First-principles data

A neutral Nb-on-Mo antisite in NbWMoS6 (P3m1) (36-atom cell, from the pure elements) was studied in rVV10, where its E_form equals -0.66 eV.
Within GGA-PBEsol, a neutral Se vacancy (3-fold site) in ScZr4Se8 (R-3m) (26-atom cell, from the pure elements) is found to have an E_form of 3.58 eV.
A neutral V(Mg) center (site 2 of 2) in As3Ca2Mg5N2 (No. 139) (24-site supercell, all Δμ = 0 relative to the elemental phases) was studied in GGA-PBEsol, where its E_form equals 4.12 eV.
A neutral Sb(i) center in SbTeI (antimony telluride iodide) (No. 12) (36-site supercell, all Δμ = 0 relative to the elemental phases) was studied in rVV10, where its E_form equals 1.82 eV.
Within r2SCAN meta-GGA, a neutral V(Zr) center in ordered Zr0.25Ti0.75Si0.875Ge0.125 (No. 8) (32-site supercell, all Δμ = 0 relative to the elemental phases) is found to have an E_form of 3.70 eV.
Within r2SCAN+rVV10, a neutral Li-on-La antisite in LiLaC2O6 (C2/c) (40-atom cell, from the pure elements) is found to have an E_form of 10.10 eV.
Within HSE06 hybrid DFT, a neutral Cd vacancy in MgCd2SSe2 (Immm) (30-atom cell, from the pure elements) (remark: doubtful: it includes the strain energy of another functional's geometry) is found to have an E_form of 3.40 eV.
Within r2SCAN meta-GGA, a neutral V(Rh) center (4-fold site) in As4CaRh6 (No. 187) (33-site supercell, all Δμ = 0 relative to the elemental phases) is found to have an E_form of 0.89 eV.
A neutral Mo(Ti) center in Al4MoNi2Ti (No. 25) (32-site supercell, all Δμ = 0 relative to the elemental phases) was studied in BLYP (remark: doubtful: it includes the strain energy of another functional's geometry), where its E_form equals 0.49 eV.
A neutral Cu(In) center in CuInS2 (copper indium disulfide) (No. 160) (28-site supercell, all Δμ = 0 relative to the elemental phases) was studied in r2SCAN+rVV10, where its E_form equals 0.25 eV.
Within SOGGA11, a neutral Al-on-Ga antisite (site 1 of 5) in InGa5Al2P8 (Pm) (32-atom cell, from the pure elements) (remark: doubtful: it includes the strain energy of another functional's geometry) is found to have an E_form of -0.85 eV.
Within PET-OMat-S (machine-learned potential), a neutral Vac(S) center (4-fold site) in CoS3V (No. 11) (30-site supercell, all Δμ = 0 relative to the elemental phases) (remark: doubtful: it includes the strain energy of another functional's geometry) is found to have an E_form of 1.75 eV.
A neutral S vacancy (next to 4 Cd) in PbCd5S3Se3 (Cm) (36-atom cell, from the pure elements) was studied in MACE-MPA-0+D3(BJ) (machine-learned potential), where its E_form equals 2.65 eV.
Within r2SCAN+SOC, a neutral S vacancy (next to 6 Sr) in Sr2YS3 (P-3m1) (24-atom cell, from the pure elements) (remark: doubtful: it includes the strain energy of another functional's geometry) is found to have an E_form of 5.27 eV.
A neutral Ga(Au) center (11-fold site) in Au8Ga2Sb (No. 2) (33-site supercell, all Δμ = 0 relative to the elemental phases) was studied in r2SCAN meta-GGA, where its E_form equals 0.10 eV.
Within r2SCAN meta-GGA, a neutral V(As) center (site 1 of 2) in As2HfMnO8 (No. 119) (36-site supercell, all Δμ = 0 relative to the elemental phases) (remark: not the ground state; doubtful) is found to have an E_form of 6.38 eV.
Within HSE06 hybrid DFT, a neutral Sr vacancy in SrMg2Y (P4/mmm) (32-atom cell, from the pure elements) (remark: doubtful: it includes the strain energy of another functional's geometry) is found to have an E_form of 1.76 eV.
Within r2SCAN meta-GGA, a neutral V(In) center (next to 6 In and 6 Sn) in In7Sn2 (No. 162) (27-atom supercell, In-rich conditions) (remark: doubtful: it includes the strain energy of another functional's geometry) is found to have an E_form of 0.01 eV.
A neutral V(Sr) center (18-fold site) in Ga9Sr5 (No. 12) (42-atom supercell, Sr-rich conditions) was studied in HSE06 hybrid DFT (remark: doubtful: it includes the strain energy of another functional's geometry), where its E_form equals 1.31 eV.
A neutral C(i) center in Ba2InSr (No. 99) (32-site supercell, all Δμ = 0 relative to the elemental phases) was studied in GGA-PBEsol, where its E_form equals 1.18 eV.
Within r2SCAN meta-GGA, a neutral V(S) center (site 2 of 4) in S4Te2Zr3 (No. 156) (36-site supercell, all Δμ = 0 relative to the elemental phases) (remark: doubtful: it includes the strain energy of another functional's geometry) is found to have an E_form of 4.13 eV.
A neutral V(Cu) center in Cu3IrMg2 (No. 166) (24-site supercell, all Δμ = 0 relative to the elemental phases) was studied in r2SCAN meta-GGA, where its E_form equals 1.21 eV.
A neutral V(Ga) center (site 4 of 4) in As5Ga4In2P (No. 156) (36-site supercell, all Δμ = 0 relative to the elemental phases) was studied in optB88-vdW (remark: doubtful: it includes the strain energy of another functional's geometry), where its E_form equals 1.36 eV.
Within BEEF-vdW, a neutral N interstitial in Hf2V3Co (R-3m) (24-atom cell, from the pure elements) (remark: doubtful: it includes the strain energy of another functional's geometry) is found to have an E_form of -0.71 eV.